Simulation summary

We ran PET-OMAD-S (machine-learned potential) on rhombohedral SnPbSSe (R3m) and found that its elastic modulus C44 is 44.65 GPa, its ν (Hill average) is 0.297, its polycrystalline longitudinal sound velocity is 3.498 km s⁻¹, its shear sound speed (polycrystalline) is 1.880 km s⁻¹ and its Debye temperature derived from elastic moduli is 211.0 K. We ran PET-OMat-S (machine-learned potential) on InB2AlN4 (P-4m2) and found that its elastic modulus C44 is 146.4 GPa, its ν (Hill average) is 0.250, its polycrystalline longitudinal sound velocity is 9.018 km s⁻¹, its shear sound speed (polycrystalline) is 5.207 km s⁻¹ and its Debye temperature derived from elastic moduli is 822.1 K. When GaAlAs2 (P3m1) is calculated with PET-OMat-S (machine-learned potential), the elastic modulus C44 is 33.33 GPa, the ν (Hill average) is 0.242, the Vickers hardness (empirical model) is 5.947 GPa, the polycrystalline longitudinal sound velocity is 5.171 km s⁻¹, the shear sound speed (polycrystalline) is 3.018 km s⁻¹ and the Debye temperature derived from elastic moduli is 347.1 K. We ran PET-OMAD-S (machine-learned potential) on rhombohedral Hg4CdSeTe4 (R3m) and found that its elastic modulus C44 is 10.14 GPa. When tetragonal GeSi2C3 (I-4m2) is calculated with PET-OMat-S (machine-learned potential), the elastic modulus C44 is 206.3 GPa. We ran SevenNet-0 (machine-learned potential) on trigonal ordered Sc0.5Al0.5N (P3m1) and found that its elastic modulus C44 is 55.59 GPa, its ν (Hill average) is 0.328, its polycrystalline longitudinal sound velocity is 8.441 km s⁻¹, its shear sound speed (polycrystalline) is 4.272 km s⁻¹ and its Debye temperature derived from elastic moduli is 613.9 K. We ran MACE-MPA-0 (machine-learned potential) on rhombohedral TiBiRu2O6 (R3) and found that its elastic modulus C44 is 32.14 GPa, its ν (Hill average) is 0.443, its polycrystalline longitudinal sound velocity is 5.260 km s⁻¹, its shear sound speed (polycrystalline) is 1.688 km s⁻¹ and its Debye temperature derived from elastic moduli is 251.0 K. When Zr3CN (R-3) is calculated with PET-MAD-S 1.6 (machine-learned potential), the elastic modulus C44 is 105.2 GPa, the ν (Hill average) is 0.241, the polycrystalline longitudinal sound velocity is 6.777 km s⁻¹, the shear sound speed (polycrystalline) is 3.961 km s⁻¹ and the Debye temperature derived from elastic moduli is 531.0 K.